DFT results

Task: estimate the HSE06 hybrid DFT result for an O vacancy in a stack of amorphous Al2O3 between TaN(001) electrodes with 4.8 more O per nm² (2.0 Å from the electrode's outer plane at interface 2, at a site bonded to 1 Al + 1 Ta, 8.0×10¹³ per cm²) (remark: one site in one model; only metastable here).
Answer: Bader electron transfer from the defect to the electrode 0.70

Task: estimate the r2SCAN meta-GGA result for a Ga atom (neighbours O at 1.82, 1.85, 1.88 and 1.88 Å; nearest metal Ga at 2.90 Å; 3.18 Å from the defect) at an O vacancy holding one H (charge 0; as H on metal; the missing O was bonded to 3 Ga; nearest metals Ga at 1.8 Å, Ga at 1.8 Å, Ga at 2.5 Å, Ga at 3.1 Å and Ga at 3.4 Å) in amorphous Ga2O3 (remark: not checked against measurements; a learned potential made the glass; this method's Ga and In couplings were 30 to 70% too small in two measured radicals; the isotropic part lacks core polarization; this form is never the stable one in HSE06).
Answer: A$_{iso}$(⁶⁹Ga) 94.0 MHz, ⁶⁹Ga principal HFCC (smallest in magnitude) 90.0 MHz, gallium-69 principal hyperfine parameter A of intermediate magnitude 90.0 MHz and principal ⁶⁹Ga HFCC (largest in magnitude) 102 MHz

Q: What does r2SCAN+rVV10 give for a C atom (in C9H17N2O3Zr; bonded to 3 H and N; one of 4 alike) of the adsorbed product of the step O-Zr(C5H5)(NMe2)2* + O3 → O-Zr(NMe2)2(C5H5O3)* (earlier: ZrCp(NMe2)3 binds at O-H and loses NMe2 as HNMe2) on hydroxylated monoclinic ZrO2(-111), with 4.5 bridging OH per nm² (coverage 0.75 per nm²) (remark: the product may have lower forms)?
A: The min. C-H bond distance is 1.09 Å, the d$_{max}$(C–H) is 1.10 Å, the length of the C–N bond is 1.46 Å and the vertical distance above the highest heavy atom of the adsorbate-free surface is 1.6 Å.

Q: What does r2SCAN+rVV10 give for SiHMe3 adsorbed on bare Si(100), with buckled dimers (p(2×2)) (coverage 0.85 per nm², intact)?
A: The adsorbate charge state from Bader charge analysis (net charge, electron gain negative) is 0.00 e and the vacuum level shift upon adsorption is -1.01 eV.